Computed values

formula	system	theory	remark	result
aqueous-phase Si–O bond scission by H3PO4 + H3O⁺ in the SiO2 model cluster Si(OSiH3)(OH)2-OSiH3	associative route in 1 M pre-associated etchant with 3 extra explicit solvent waters	ωB97M-V/C-PCM//B3LYP-D4	this method missed its lab check	G_rel of the reactant complex (RC) at 25 °C, with the infinitely separated reactants set to zero 33.2 kJ/mol; ΔG of TS1 for Si-O bond formation at 25 °C with respect to the separate reactants 69.7 kJ/mol; Gibbs energy change from the separated reactants to the first intermediate (adduct) at 25 °C 58.5 kJ/mol; relative Gibbs energy of TS2 (hydrogen transfer, 25 °C, separated reactants as zero) 80.5 kJ/mol; ΔG(separated reactants → adduct Int2) at 25 °C 75.7 kJ/mol; ΔG(separated reactants → product complex) at 25 °C 50.0 kJ/mol
cleavage of the Ge–Si bond by aqueous OH⁻ in the Ge(SiH3)(OH)2-SiH3 cluster model of SiGe	plus 4 explicit H2O, etchant conc. 1 M, proceeding associatively	PBE0-D3(BJ)/SMD//B3LYP-D4	this method missed its lab check	G_rel of the reactant complex (RC) at 25 °C, with the infinitely separated reactants set to zero -3.0 kJ/mol; relative Gibbs energy of TS1 (Ge-O bond forming and H transfer, 25 °C, separated reactants taken as zero) 29.5 kJ/mol; Gibbs energy change from the separated reactants to the first intermediate (adduct) at 25 °C 20.0 kJ/mol; Gibbs free energy of TS2 (Ge–Si bond cleavage) relative to the separated reactants at 25 °C 73.5 kJ/mol; ΔG(separated reactants → Int2) at 25 °C, with the bond cleaved and a new substituent on the central atom 64.4 kJ/mol; free energy of the H-transfer transition state TS3 relative to the isolated reactants at 25 °C 69.4 kJ/mol
OH⁻-mediated Si–P bond cleavage in SiF3–PH2 in water, a cluster model of phosphorus-doped silicon	plus 3 explicit H2O, etchant conc. 1 M, proceeding associatively	DLPNO-CCSD(T)/CBS//B3LYP-D4 plus ωB97M-V/SMD solvation	this method missed its lab check	G_rel of the reactant complex (RC) at 25 °C, with the infinitely separated reactants set to zero 32.0 kJ/mol; Gibbs energy change from the separated reactants to the first intermediate (adduct) at 25 °C -69.0 kJ/mol; Gibbs free energy of TS2 (Si–P bond cleavage) relative to the separated reactants at 25 °C -16.8 kJ/mol; ΔG(separated reactants → Int2) at 25 °C, with the bond cleaved and a new substituent on the central atom -35.9 kJ/mol; ΔG(separated reactants → product complex) at 25 °C -157.6 kJ/mol
cleavage of the Ge–O bond by HCl in water for the GeH(SiH3)2-OH cluster model of SiGe	associative route in 1 M pre-associated etchant with 3 extra explicit solvent waters	ωB97M-V/SMD//B3LYP-D4	this method missed its lab check	G_rel of the reactant complex (RC) at 25 °C, with the infinitely separated reactants set to zero 8.1 kJ/mol; Gibbs activation energy ΔG‡ of TS1 measured from the separate reactants (2 H transfers with formation of the Ge-Cl bond, 25 °C) 15.8 kJ/mol; Gibbs free energy of the intermediate (adduct) relative to the separated reactants at 25 °C -17.5 kJ/mol; ΔG(separated reactants → product complex) at 25 °C -17.0 kJ/mol
the aqueous cleavage of the Si-O bond of Si(CH3)2(OH)-OSi(OH)3 (a cluster model of a low-k organosilicate) by HF2⁻ with NH4⁺	3 further explicit waters, etchant at 1 mol/L, its parts already together, associative path	ωB97M-V/C-PCM//B3LYP-D4	this method missed its lab check	G_rel of the reactant complex (RC) at 25 °C, with the infinitely separated reactants set to zero 4.5 kJ/mol; ΔG of TS1 for Si-F bond formation at 25 °C with respect to the separate reactants 65.3 kJ/mol; Gibbs free energy of the intermediate (adduct) relative to the separated reactants at 25 °C 55.1 kJ/mol; Gibbs free energy of TS2 (Si–O bond cleavage with H transfer) relative to the separated reactants at 25 °C 71.0 kJ/mol; ΔG(separated reactants → product complex) at 25 °C 15.0 kJ/mol
cleavage of the Si–N bond by HF in water for the SiF3-NHCH3 cluster model of SiCN	plus 3 explicit H2O, etchant conc. 1 M, proceeding associatively	LC-ωPBE-D3(BJ)/SMD//B3LYP-D4	this method missed its lab check	G_rel of the reactant complex (RC) at 25 °C, with the infinitely separated reactants set to zero 30.5 kJ/mol; Gibbs activation energy ΔG‡ of TS1 measured from the separate reactants (2 H transfers with formation of the Si-F bond, 25 °C) 35.0 kJ/mol; Gibbs energy change from the separated reactants to the first intermediate (adduct) at 25 °C 0.1 kJ/mol; ΔG(separated reactants → adduct Int2) at 25 °C -61.3 kJ/mol; free energy of the Si–O bond-forming transition state TS3 relative to the isolated reactants at 25 °C -45.8 kJ/mol; relative free energy ΔG of the adduct INT3 at 25 °C with the separated reactants as reference -84.3 kJ/mol
the aqueous cleavage of the In-O bond of [In(OH)3-OSi(OH)3]⁻ (a cluster model of a silicate of In) by HF with H3O⁺	3 further explicit waters, etchant at 1 mol/L, its parts already together, a path on which the metal first binds the new group	LC-ωPBE-D3(BJ)/SMD//B3LYP-D4	this method missed its lab check; includes the metal's uptake of water; the metal may hold too few waters; forms with a further bridge, which can be much lower, were left out	G_rel of the reactant complex (RC) at 25 °C, with the infinitely separated reactants set to zero -96.9 kJ/mol
cleavage of the W–O bond by aqueous H2PO4⁻ in the WO2(OH)-OWO2OH cluster model of WO3	1 M etchant, 3 more waters treated explicitly, bond from the metal to the incoming group forms first	ωB97M-V/C-PCM//B3LYP-D4	this method missed its lab check; includes the metal's uptake of water; the metal may hold too few waters; forms with a further bridge, which can be much lower, were left out	G_rel of the reactant complex (RC) at 25 °C, with the infinitely separated reactants set to zero -106.9 kJ/mol; ΔG of TS1 for W-O bond formation at 25 °C with respect to the separate reactants -89.3 kJ/mol; free-energy difference at 25 °C (first intermediate, with the bond intact and a non-water entering group attached to the metal, minus separated reactants) -118.4 kJ/mol; ΔG‡(TS2) with respect to the separated reactants for W–O bond formation at 25 °C -100.7 kJ/mol; ΔG of the second intermediate vs. separated reactants (bond intact, new ligand other than H2O on the metal, 25 °C) -118.0 kJ/mol; G_rel of the 3rd TS (W-O bond-breaking step, T = 25 °C, zero at isolated reactants) -86.8 kJ/mol